## Mn/MgO(100) (single adatom, bare surface)
r2SCAN+rVV10 results
distance to the nearest O atom (at the easiest hop's saddle): 2.45 Å
height above the clean surface's outermost atom (at the easiest hop's saddle): 2.09 Å
Bader charge (at the easiest hop's saddle): 0.01 e
magnitude of its Hirshfeld spin moment (at the easiest hop's saddle): 4.90 μB